DFT results

At the GGA-PBEsol level, the Σ25 (430)[001] symmetric tilt grain boundary in fluorite CoSi2 (remark: not checked against measurements; may include another fault beside the boundary; a lower structure may exist; may depend on the cell's size) shows a GB energy of 0.893 J m⁻².

At the GGA-PBEsol level, the Σ33 (714)[11-2] symmetric tilt grain boundary in bcc W (remark: the same calculation in r2SCAN missed its lab check) shows a GB energy of 2.798 J m⁻².

At the r²SCAN level, the asymmetric 61.9° grain boundary (1 -5 5)/(-7 -1 1) (Σ17) in fcc Ir (remark: not checked against measurements) shows a GB energy of 1.28 J m⁻².

According to GGA-PBEsol, the Σ93 (825)[11-2] symmetric tilt grain boundary in fcc Rh (remark: the same calculation in r2SCAN missed its lab check) has a GB energy of 1.725 J m⁻².

According to RPBE, the twin boundary on (10-14) in WC-type MoP (remark: not checked against measurements; a lower structure may exist) has a GB energy of 1.460 J m⁻².

At the GGA-PBEsol level, the asymmetric 40.5° grain boundary (5 -14 3)/(-5 -13 6) (Σ23) in CsCl-type NiAl (remark: not checked against measurements) shows a GB energy of 1.3 J m⁻².

According to RPBE, the 80° asymmetrical (1 0 1)/(1 -1 0) grain boundary of NiSi (MnP structure) (remark: not checked against measurements) has a GB energy of 0.98 J m⁻².

According to GGA-PBEsol, the Σ35 (513)[11-2] symmetric tilt grain boundary in bcc Mo (remark: the same calculation in r2SCAN missed its lab check) has a GB energy of 2.215 J m⁻².

At the GGA-PBEsol level, the Σ3 (110) twist grain boundary in CsCl-type IrAl (remark: not checked against measurements) shows a GB energy of 0.663 J m⁻².

At the r²SCAN level, the Σ53 (950)[001] symmetric tilt grain boundary in fcc Cu (remark: this method missed its lab check) shows a GB energy of 0.996 J m⁻² and a V$_{xs}$/A of 0.31 Å.

According to r²SCAN, the Σ59 (553)[1-10] symmetric tilt grain boundary in diamond-cubic Si (remark: not checked against measurements; may depend on the cell's size) has a GB energy of 0.441 J m⁻² and a boundary excess volume V$_{xs}$ per unit area of 0.17 Å.

At the r²SCAN level, the [1-10]-tilt symmetric (113) grain boundary in MoSi$_2$ (C11b structure) (remark: not checked against measurements) shows a GB energy of 2.186 J m⁻² and a V$_{xs}$/A of 0.45 Å.

According to RPBE, the symmetrical tilt grain boundary (22-43)[1-100] in hcp hafnium (remark: the same calculation in r2SCAN missed its lab check) has a GB energy of 0.810 J m⁻².

According to GGA-PBEsol, the Σ51 (772)[1-10] symmetric tilt grain boundary in bcc Nb (remark: the same calculation in r2SCAN missed its lab check; may depend on the cell's size) has a GB energy of 1.132 J m⁻².

At the GGA-PBEsol level, the Σ83 (119)[1-10] symmetric tilt grain boundary in rock-salt MgO (remark: not checked against measurements) shows a GB energy of 1.939 J m⁻².

According to GGA-PBEsol, the symmetrical tilt grain boundary (11-27)[1-100] in hcp zirconium (remark: the same calculation in r2SCAN missed its lab check; may depend on the cell's size; the boundary is a wide layer) has a GB energy of 0.663 J m⁻².